Computed values

Crystal & Space group & Case & observed & Functional & Computed VBM–CBM gap [eV] \\
\hline
YSc$_{2}$GaN$_{4}$ & Pmm2 & keeping the YIn$_{2}$GaN$_{4}$ lattice & - & DFT-r2SCAN & 2.76 \\
K$_{2}$TlVSe$_{4}$ & I-42m & -1% [001] uniaxial strain & - & DD-PBE0 & 2.47 \\
Co2GaGe & Fm-3m & +3% biaxial strain in the (001) plane & - & DFT-HSE06 & 0.00 \\
tetragonal FeCo & - & - & FeCo (phase not stated): band gap 0 eV (metallic, no gap) & mBEEF & 0.00 \\